Simulation summary

Crystal; Symmetry; System; Functional; Calculated band gap [eV]
tetragonal ZnPb2MgSe4; #82; -; HSE; 1.6
monoclinic AlGa4BP4Sb2; #8; constrained to the Ga4AlBAs4Sb2 lattice; HSE; 1.2